Simulation summary

pristine (0001) facet of α-phase Al₂O₃, I atom (bonded to Al of the surface) of reacted TiI4 (split into I3Ti (on Al and O) and I (on Al)), coverage 0.73 per nm² / r2SCAN+rVV10 (remark: other products may be lower) / bond length between adsorbate I and surface Al: 2.55 Å / z − z(top heavy atom of the adsorbate-free surface): 3.0 Å